DFT results

With rev-vdW-DF2, we obtain for the band of the Si-O stretch of OH bonded to Si (mixed with the bend of OH bonded to Si; motion of the slab's own bonds; the 3rd highest in wavenumber of 3 such; one mode per cell) at the reacting site after the step O-H* + SiPh(OMe)3 → O-SiPh(OMe)2* + MeOH on SiO2(101) (α-cristobalite, 4.9 single silanols/nm²) (A_cell = 1.6 nm²) (remark: such values missed their lab check in r2SCAN+rVV10; the product may have lower forms) a harmonic vibrational frequency of 877 1/cm.